Calculated properties

| Formula | System | Theory | Remark | Result |
|---|---|---|---|---|
| unsupported 8-cation-layer (011) slab cleaved from ferroelectric o-Hf0.5Zr0.5O2 (Pca21) | polar axis c, Hf and Zr in alternate planes, with 1 × (O replaced by N on the positive face and O replaced by F on the negative face) per 37 Å² cell | one-shot HSE06 on r2SCAN+rVV10 orbitals and geometries | not checked against measurements; rough, as the bare film leaves this phase | energy change from the bare film (per pair of charges put on the faces, taking up HF and NH3 and giving off H2O, negative if favorable) 1.838 eV |
| free-standing HfO2 slab (parent phase: tetragonal P42/nmc, orientation: (001), cation layers: 6) | H2O adsorbed on both surfaces at 1 per 25 Å² each, indexed to lattice parameters 3.6, 3.6 and 5.2 Å | LDA on r2SCAN+rVV10 geometries | not checked against measurements | energy of the uncleaved crystal above the bulk monoclinic phase (space group P21/c) 114.6 meV per cation |